Crystal, Space group, System, Method, Result
SnTi2PbO6, P4mm, -, r²SCAN, hole effective mass mh* harmonically averaged over directions 0.515 m₀
Al2SnO5, P-1, -1.6% biaxial strain in the (001) plane, SevenNet-l3i5 (machine-learned potential), strain energy 3.819 meV atom⁻¹; average in-plane stress (σxx + σyy)/2 (tensile > 0) -3.548 GPa